Calculated properties

Within r2SCAN, F bound to the Al vacancy in titanium trialuminide (space group I4/mmm, tetragonal) (the lowest of the inequivalent Al sites, F next to 2 Ti and 2 Al, including the vacancy's formation, F taken from HF with release of H2, removed Al referred to the pure element) (remark: not checked against measurements) is found to have a heat of solution without zero-point correction of 2.15 eV and a dissolution energy including zero-point vibrational energy of 2.07 eV.